Simulation summary

r2SCAN with independent particles and HSE06's gap, at 589 nm run on Ba₃Hf₂O₇ (space group I4/mmm) finished: birefringence Δn at 589 nm for a photon energy below the direct gap = 0.025, refractive index at 589 nm (for photon energies below the direct gap) = 2.02
r2SCAN+rVV10 run on Tl₃(TeO₃)F (space group R3) finished: calculated min. direct gap = 2.81 eV
r2SCAN run on scheelite-type LiTbMo₂O₈ (space group I4̄) finished: high-frequency dielectric constant ε_∞ = 4.07, lowest Γ-point optical vibrational wavenumber = -87 1/cm, highest zone-centre phonon wavenumber with the longitudinal-optical (LO) correction = 916 1/cm
HSE06+D3 run on chalcopyrite zinc silicon phosphide (space group I4̄2d) finished: E_form = -0.38 eV per atom [observed: formation enthalpy = -123.9 kJ/mol]